tetragonal YTi4N4 (space group I4/m) by r2SCAN → shear modulus 135 GPa, Young's modulus 334 GPa
tetragonal ThMo2Si2C (space group P4/mmm) by r2SCAN → shear modulus 108 GPa, Young's modulus 274 GPa
monoclinic GdDy3Ni4 (space group Pm) by r2SCAN → shear modulus 20 GPa, Young's modulus 56 GPa
tetragonal KLiSe (space group P4/nmm) by r2SCAN → shear modulus 16 GPa, Young's modulus 41 GPa
Mg3Pd7As4 (space group C2/m) by r2SCAN → shear modulus 29 GPa, Young's modulus 80 GPa
monoclinic LiGaGe2Se6 (space group Cc) by r2SCAN → shear modulus 13 GPa, Young's modulus 34 GPa
triclinic Cs8Cu16ZrV7Se32 (space group P1) by r2SCAN+rVV10 → shear modulus 9 GPa, Young's modulus 23 GPa
In31WTe16S32 (space group Cm) by r2SCAN+rVV10 → shear modulus 13 GPa, Young's modulus 32 GPa
orthorhombic Ba3Al2Si3 (space group Cmcm) by r2SCAN → shear modulus 24 GPa, Young's modulus 58 GPa
Mg2TeO5 (space group C2/c) by r2SCAN → shear modulus 75 GPa, Young's modulus 190 GPa
monoclinic K2GeTe4 (space group P21/c) by r2SCAN+rVV10 → shear modulus 7 GPa, Young's modulus 17 GPa
tetragonal LaCu2Sb2 (space group P4/nmm) by r2SCAN+rVV10 → shear modulus 27 GPa, Young's modulus 73 GPa